When VFeIrPt (Pmmm) is calculated with PBEsol (remark: doubtful), the cell volume per atom is 13.2 Å³ per atom.
We ran LAK on WMo2VC4 (Pmm2) (remark: doubtful: it includes the strain energy of another functional's geometry) and found that its E_f is -0.12 eV per atom.